Calculations on a surface Ru atom (bonded to 9 Ru, and to Cl of the adsorbate; level with the adsorbate-free surface's top heavy atom; one of 8 alike) beside the adsorbed product of the step TiCl2* → TiCl* + Cl* (earlier: TiCl4 dissociates at its bond to Cl, then the fragment gives Cl to the face) on bare Ru(0001) (coverage 0.99 per nm²) with r2SCAN ΔSCF on r2SCAN+rVV10 geometries (remark: its lab check passed, but had no case like this; the product may have lower forms) yield a Ru 3d5/2 core-electron binding energy (CEBE) from EF on a scale anchored to one measured line of 279.75 eV, a ΔBE(Ru 3d5/2) vs. the substrate peak of -0.25 eV, an initial-state contribution to the Ru 3d5/2 core-level shift relative to the substrate peak of -0.21 eV and a core-hole screening contribution to the Ru 3d5/2 BE shift relative to the substrate signal of -0.04 eV.